Simulation summary

We ran ωB97X-D3(BJ) on the gas-phase ligand exchange NbF5 + Al(CH3)3 → Nb(CH3)F4 + Al(CH3)2F and found that its Nb-F distance (reacting bond in the first reactant) is 1.87 Å, its Nb-F Mayer bond order (reacting bond in the first reactant) is 0.93, its Hirshfeld charge on the Nb in the first reactant is 1.16 e, its Al-C distance (reacting bond in the second reactant) is 1.96 Å, its Al-C Mayer bond order (reacting bond in the second reactant) is 1.05 and its Hirshfeld charge on the Al in the second reactant is 0.59 e. When the reaction Co(Me-amd)2* + H* → Co(Me-amd)* + HMe-amd* on Co/Si-terminated CoSi(100) (HMe-amd: N,N'-dimethylacetamidine, Me-amd: N,N'-dimethylacetamidinate) is calculated with rev-vdW-DF2 (remark: the barrier may be too low, as DFT didn't follow the whole path; the barrier may be far too high, as the path may not begin at the reactant's lowest pose), the Co-N distance in the transition state (breaking bond) is 2.59 Å, the N-H distance in the transition state (forming bond) is 1.28 Å, the magnitude of the transition state's imaginary frequency (rigid slab) is 737 cm-1, the net Bader charge on the adsorbate in the transition state is -0.88 e and the zero-point correction to the forward barrier is -0.01 eV. We ran hybrid DFT (HSE06) on an interstitial H2 molecule in 2:1:1 amorphous In-Ga-Zn oxide (ratio In:Ga:Zn) (n-type limit with EF at the CBM, vs. H2 gas) (remark: a learned potential made the glass; not checked against measurements) and found that its standard deviation over sites beside voids of the formation energy (charge 0, where H2 stays whole) is 0.18 eV. We ran HSE06 on r²SCAN geometries on one Zn atom dissolved in the fluorosilicate dielectric (SiOF) with 7% F (charge 0 e, most stable site in each amorphous cell, cell-averaged) (remark: not checked against measurements; the glass is a bond-switching model) and found that its solution energy (against a free Zn atom) is 0.15 eV. We ran B2GP-PLYP-D3(BJ)//ωB97X-D3(BJ) on the gas-phase dissociative ionization e⁻ + SiPhF2 → SiPhF⁺ + F + 2 e⁻ (remark: not checked against measurements) and found that its thermochemical threshold energy at 0 K is 13.31 eV. We ran HSE06 on r²SCAN geometries on an O atom (bonded to 1 Ga and 2 Zn; 3.17 Å from the defect) at an O vacancy holding one H (charge -1; as H on metal; the missing O was bonded to 2 In and 1 Zn; nearest metals In at 2.1 Å, In at 2.1 Å, Zn at 2.2 Å, Zn at 2.7 Å and Zn at 3.6 Å) in low-density amorphous InGaZnO4 (4.75 g/cm³) (remark: such values missed their lab check; a learned potential made the glass; metals trap two of the electrons, and in HSE06 such forms are almost never as stable as charge +1) and found that its quadrupole coupling C_Q of ¹⁷O is 4.53 MHz. We ran rev-vdW-DF2//r²SCAN+rVV10 on H2S adsorbed on hydroxylated α-Al2O3(1-102), with 4.1 terminal OH and 4.1 bridging OH per nm² (coverage 0.82 per nm², intact) (remark: not checked against measurements; at best metastable, as a reacted form is lower in r2SCAN+rVV10) and found that its adsorption energy (negative if bound) is -0.84 eV. When an O vacancy with 2 N in place of 2 O beside it near the interface of amorphous HfO2 on amorphous InGa3Zn2O8 (a-HfO2 side of interface 1, d = 0.2 Å) is calculated with DFT (r2SCAN) (remark: one site in one model; includes a wider rearrangement of the stack; a lower structure may be missing; the defect moves or rebonds away from this site; not checked against measurements), the passivation reaction energy (negative if exothermic) exchanging atoms with N2 molecules and O2 molecules (Fermi level at mid-gap of amorphous InGa3Zn2O8) is 7.45 eV.